Simulation summary

ZnInGaO4 (indium gallium zinc oxide) (R3m, #160), Zn-site Ta (Ta_{Zn}), ordered model, charge +3
functional: r2SCAN
nearest-neighbor Ta–O distance (3 O atoms): 1.88 angstrom
Ta–O bond-stretching stiffness for each of the 3 O atoms closest to Ta: 23.6 eV/Å²
separation between tantalum and its 4th closest neighboring oxygen atom: 1.89 angstrom
Ta–O stretching force constant for the 4th nearest O atom: 20.9 eV/Å²
separation between tantalum and its 5th closest neighboring oxygen atom: 2.32 angstrom
Ta–O stretching force constant for the 5th nearest O atom: -0.2 eV/Å²

acetylacetone (enol) adsorbed on amorphous SiO2 with 2.1 OSiMe3 and 2.1 OH per nm², coverage 0.69 per nm², reacted: C6H11O2 (with CH3 from the surface, on Si)
functional: ωB97M-V//r2SCAN+rVV10
remark: not checked against measurements; one small patch, and a learned potential made the glass; the surface is metastable, as it has a lower form; other products may be lower
reactive adsorption energy relative to the gas-phase molecule (negative = exothermic): -1.31 eV

atomic H adsorbed on fluorinated anatase TiO2(101), with 5.2 terminal F and 5.2 bridging F per nm², coverage 0.86 per nm²
functional: r2SCAN+rVV10
remark: a self-trapped state could be lower; the gap nearly closes, so it's sensitive to the cell and method
deformation energy of the surface: 1.70 eV
interaction energy between the deformed adsorbate and the deformed surface: -3.93 eV
non-local dispersion part of the adsorption energy: -0.01 eV
ΔE_ZPE on adsorption: 0.32 eV
ω_max of the adsorbate (harmonic): 3510 cm⁻¹

bilayer of α-In2Se3-type In2S3 (fourfold side down) in AbBcA CbBaC stacking, sites lettered from the bottom, anions in capitals
functional: r2SCAN+rVV10
remark: rough, as the gap is nearly or fully closed; a layer's own planes slip at some shifts, so it may keep its form only by symmetry
vertical separation between the closest atomic planes of neighboring layers: 3.004 angstrom
interlayer shear mode (SM) frequency for rigid layers: 15.0 cm⁻¹
rigid-layer breathing mode frequency: 25.6 cm⁻¹